DFT results

crystal  symmetry  case  measured  functional  remark  result
monoclinic As$_{3}$Ga$_{2}$In$_{2}$P  No. 6  antimony dopant on a phosphorus site, 1 in 4  -  r²SCAN  -  lattice parameter along the a axis 5.873 Å; lattice constant b 4.141 Å; unit-cell edge length c 8.326 Å; ⟨d$_{NN}$⟩ (dopant site, 4-fold coordination) 2.667 Å; volume change per atom 2.204 %
hexagonal AuBaGe  No. 194  neutral missing germanium atom, 24-atom cell, from the pure elements  -  r²SCAN  doubtful  energy of formation 0.93 eV
rhombohedral BInIr$_{3}$  No. 166  magnesium dopant on an indium site, 1 in 7  -  r²SCAN  -  density of electronic states g(E) within roughly 0.4 eV on either side of the Fermi level 0.380 states/eV per atom
Ba3SiO  Pnma  N substituting for O, 1 in 8  -  r2SCAN+D3(BJ)-ATM  -  substitution energy E$_{sub}$ 4.37 eV
tetragonal In$_{5}$NiPd$_{4}$  No. 123  -  -  PBEsol  -  calculated VBM–CBM gap 0.00 eV
orthorhombic MgN$_{5}$Ti$_{4}$(001)  No. 71  22.4 Å film  -  SevenNet-l3i5 (machine-learned potential)  -  surface formation energy 2.50 J m-2
ScO2  C2/m  As substituting for O (next to 4 Sc), 1 in 16  -  r²SCAN  -  substitution energy E$_{sub}$ 5.68 eV
orthorhombic Mg$_{2}$RhSr  No. 63  -  -  HSE06  -  density of electronic states g(E) within roughly 0.2 eV on either side of the Fermi level 0.413 states/eV per atom
monoclinic Ga$_{3}$Ti$_{5}$  No. 15  neutral missing titanium atom (6-fold site), 32-atom cell  -  HISS  -  density of electronic states g(E) within roughly 0.4 eV on either side of the Fermi level 0.362 states/eV per atom; degree of spin polarisation around E$_{F}$ 9.18 %; total spin magnetic moment of the cell 18.36 Bohr magnetons; maximum spin magnetic moment on a single atom 0.972 Bohr magnetons
triclinic AsBeMgP$_{3}$Si$_{2}$  No. 1  -  -  r²SCAN  -  E$_{form}$ -0.40 eV atom⁻¹
monoclinic N$_{3}$TaZn$_{2}$  No. 12  -  -  r²SCAN  -  E$_{form}$ -0.49 eV atom⁻¹
hexagonal Pt$_{2}$Sn$_{3}$  No. 194  germanium dopant on a platinum site, 6.25% Ge  -  HSE06  -  density of electronic states g(E) within roughly 0.4 eV on either side of the Fermi level 0.265 states/eV per atom
tetragonal Cu$_{3}$Pt$_{4}$Sn  No. 139  -  -  SevenNet-0 (machine-learned potential)  -  cell volume per atom 14.9 Å^3/atom
trigonal BaS$_{3}$Sc$_{2}$(11$\bar{2}$0)  No. 164  7.6 Å film  -  vdW-DF3-opt2  doubtful: it includes the strain energy of another functional's geometry  surface formation energy 0.95 J m-2
hexagonal Ir$_{3}$Mo  No. 194  lanthanum dopant on a molybdenum site, 1 in 6  -  r²SCAN  -  lattice parameter along the a axis 5.559 Å; unit-cell edge length c 4.455 Å; ⟨d$_{NN}$⟩ (dopant site, 12-fold coordination) 2.859 Å; volume change per atom 3.611 %
MgCd5SeTe5  Pm  -  -  PBEsol  -  lattice parameter along the a axis 7.842 Å; lattice constant b 4.544 Å; unit-cell edge length c 11.08 Å
Cs4SnPb3Br12  I4/m  -  -  r²SCAN  -  cell volume per atom 40.4 Å^3/atom
orthorhombic Au$_{12}$BiIn$_{3}$  No. 38  neutral missing gold atom (site 3 of 7), 32-atom cell, from the pure elements  -  PET-OMAD-S (machine-learned potential)  -  energy of formation 0.32 eV
hexagonal BaBiLi  No. 194  -  -  sX-LDA  -  calculated smallest direct gap 0.783 eV
tetragonal MgSc$_{2}$Zn  No. 99  neutral missing zinc atom, 32-atom cell  -  PBEsol  -  density of electronic states g(E) within roughly 0.4 eV on either side of the Fermi level 1.069 states/eV per atom
cubic Pd$_{3}$S$_{4}$Y  No. 223  -  -  r²SCAN  -  density of electronic states g(E) within roughly 0.4 eV on either side of the Fermi level 0.272 states/eV per atom
YPt2Sn  P63/mmc  (10-10) surface, 3.9 Å film  -  SOGGA  -  work function Φ 3.87 eV
trigonal AgCl$_{6}$CsTe(11$\bar{2}$0)  No. 149  6.9 Å film  -  HSE06  -  calculated VBM–CBM gap 3.35 eV
orthorhombic Cd$_{2}$Mg$_{2}$S$_{3}$Se  No. 65  neutral missing selenium atom, 32-atom cell  -  PBEsol0  -  calculated largest energy gap near the Fermi level 2.165 eV; calculated gap between the highest occupied and lowest unoccupied levels 2.165 eV
Ca2Zn7In  C222  Li substituting for Zn (site 3 of 5), 1 in 21  -  PET-MAD-S 1.6 (machine-learned potential)  -  substitution energy E$_{sub}$ -0.11 eV
Zr8Ga2BC  P422  -  -  WC  doubtful: it includes the strain energy of another functional's geometry  energy relative to the composition-weighted average of Zr$_{4}$GaB and Zr$_{4}$GaC in their P4/mcc forms 2.107 meV atom⁻¹
trigonal Cr$_{2}$MnO$_{8}$  No. 147  nanosheet, 2 layers  -  rVV10  -  cleavage energy E$_{cl}$ 0.33 J m-2
tetragonal MgZn$_{2}$Zr  No. 123  -  -  LDA  -  density of electronic states g(E) within roughly 0.2 eV on either side of the Fermi level 0.529 states/eV per atom; Fermi velocity averaged over the Fermi surface 5.037 10⁵ m/s
tetragonal BaFeMoP$_{2}$  No. 119  -  -  PBEsol  -  cell volume per atom 19.3 Å^3/atom
orthorhombic manganese aluminum germanide  No. 62  -  MnAlGe (tetragonal, P4/nmm): density 5.65 g/cm³  r²SCAN  -  lattice parameter along the a axis 6.182 Å; lattice constant b 3.109 Å; unit-cell edge length c 7.998 Å; theoretical density 6.679 g cm⁻³; average nearest-neighbor distance 2.518 Å; shortest nearest-neighbor distance 2.515 Å
hexagonal AuPSr  No. 187  barium dopant on a strontium site (site 1 of 2), 1 in 12  -  r²SCAN  -  substitution energy E$_{sub}$ 0.10 eV
orthorhombic AcCs$_{2}$Te$_{4}$Y  No. 44  -  -  HSE06  -  calculated VBM–CBM gap 2.30 eV